DFT results

Compound; Space group; Method; Remark; Electron band mass [m_0]
HfSnSi₂O₈; No. 12; r²SCAN+rVV10; -; 0.43
ScZn2SbO6; R3; GGA-PBEsol; -; 0.32
TlIrNbLi; No. 216; BLYP; -; 0.32
KNbTe2; P-6m2; r2SCAN meta-GGA; doubtful; 0.50
Sc₃BiSe₆; No. 6; DFT-LDA; -; 0.75
KRbPdH2; Cmcm; r2SCAN meta-GGA; -; 0.36
SnBa₂GeO₆; No. 4; HSE06 hybrid DFT; -; 0.44
AlGa₃BAs₅; No. 160; HSE06 hybrid DFT; -; 0.12
Ag₂KRbSe₂; No. 99; r²SCAN+rVV10; -; 0.18
Pb₂SeS₃; No. 6; r2SCAN meta-GGA; -; 0.57
CuAgCdGeS2Te2; C2; mTASK; -; 0.14
NbZnLaPbO₆; No. 146; GGA-PBEsol; doubtful; 1.39